We ran G0W0 from r2SCAN on LiBePO4 in I-4 and found that its calculated difference between the direct and fundamental G0W0 band gaps without excitonic effects is 0.50 eV.
When NaVMoO₆ in Cm is calculated with G0W0 from r2SCAN, the calculated difference between the direct and fundamental G0W0 band gaps without excitonic effects is 0.03 eV.
When Cs₄SnCl₆ in R3̄c is calculated with G0W0 from r2SCAN, the calculated difference between the direct and fundamental G0W0 band gaps without excitonic effects is 0.03 eV.
We ran G0W0 from r2SCAN on cristobalite-type BPO4 in I-4 and found that its calculated difference between the direct and fundamental G0W0 band gaps without excitonic effects is 0.27 eV.
When LiAlS₂ in Pna2₁ is calculated with G0W0 from r2SCAN, the calculated difference between the direct and fundamental G0W0 band gaps without excitonic effects is 0.00 eV.
We ran G0W0 from r2SCAN on GaBP₂O₈ in I4̄ and found that its calculated difference between the direct and fundamental G0W0 band gaps without excitonic effects is 0.05 eV.
When α-SrCN2 in Pnma is calculated with G0W0 from r2SCAN, the calculated difference between the direct and fundamental G0W0 band gaps without excitonic effects is 0.61 eV.
We ran G0W0 from r2SCAN on KLaO₂ in R3̄m and found that its calculated difference between the direct and fundamental G0W0 band gaps without excitonic effects is 0.00 eV.